Computed values

URhSi5 (P4/mmm) by DFT-LDA -> V/N 15.3 A^3/atom